Calculated properties

crystal & system & theory & remark & result \\
\hline
low-density non-crystalline InGaZnO4 (mass density 4.75 g/cm³) & Ga atom (bonded to 4 O; 3.59 Å from the defect) at interstitial H (charge -1; as H on metal; nearest metals Ga at 1.6 Å, Ga at 3.3 Å, Zn at 3.5 Å, Zn at 3.5 Å and Ga at 3.6 Å) & HSE06 on r2SCAN geometries & such values missed their lab check; a learned potential made the glass; usually not the lowest form at this charge; includes a lasting rearrangement of the glass & C_Q(⁷¹Ga) -18.3 MHz \\
bare (0001)-oriented ruthenium surface & surface Ru atom (bonded to 9 Ru, and to 2 C and Ru of the adsorbate; level with the adsorbate-free surface's top heavy atom) beside reacted tricarbonyl(1,3-cyclohexadiene)ruthenium (split into C8H8O2Ru (on Ru) and CO (on Ru)), at a coverage of 0.99/nm² & PBEsol ΔSCF on r2SCAN+rVV10 geometries & its lab check passed, but had no case like this; other products may be lower & Ru 3d5/2 core-level binding energy relative to E_F (calibrated against one experimental peak) 279.83 eV; binding energy offset of the ruthenium 3d5/2 photoemission peak from the substrate's own peak -0.16 eV \\
Ru-decorated Σ3(111)/[1-10] coherent twin GB in fcc-Cu & number of solute atoms per unit GB area = 1.51 nm⁻² & RPBE & the same calculation in r2SCAN missed its lab check; the solute's site lies off the boundary plane & strongest-binding-site segregation energy, relative to the most stable site in bulk Cu (negative if bound) 0.03 eV \\
amorphous indium gallium zinc oxide with an atomic ratio of In:Ga:Zn = 3:1:2 & In atom (bonded to 5 O at 2.06 to 2.22 Å), defect-free, melt-quenched sample 6 & r²SCAN & such values missed their lab check, which had only other elements; a learned potential made the glass & ¹¹⁵In C_Q -115 MHz; quadrupole asymmetry parameter η 0.64 \\